DFT results

Task: estimate the PBEsol on HSE06 geometries result for a ruthenium atom occupying an aluminum lattice site in aluminum nitride (charge -2, spin 3/2, about C3v symmetry, nucleus: Al with 4 N at 1.88 to 1.89 Å, 5.23 Å from the atom with the most spin).
Answer: quadrupole coupling constant C_Q(²⁷Al) -0.23 MHz and integrated spin magnetization in the atom's Voronoi volume 0.003 electrons

Task: estimate the HSE06 hybrid DFT result for a complex of a calcium atom occupying an aluminum lattice site and a germanium atom occupying an aluminum lattice site in alpha-alumina (charge +1, spin 1/2, about C1 symmetry, nucleus: Al with 6 O at 1.80 to 2.01 Å, 1.99 Å from the atom with the most spin) (remark: the sign means little, as η is near 1).
Answer: quadrupole coupling constant C_Q(²⁷Al) -3.98 MHz and electric field gradient asymmetry parameter 0.94